Calculated properties

Task: estimate the B3LYP-D4/C-PCM with no outer waters result for aqueous [In(C2H4NO2)3] (distorted octahedral, singlet, ligand bound by 3 amine N and 3 carboxyl O; ligand, in any protonation state: glycinate).
Answer: In–O coordination distance for the bound carboxyl group 2.200 angstrom, shortest In–N(amine) bond length 2.264 angstrom and longest In–N_am bond length 2.276 angstrom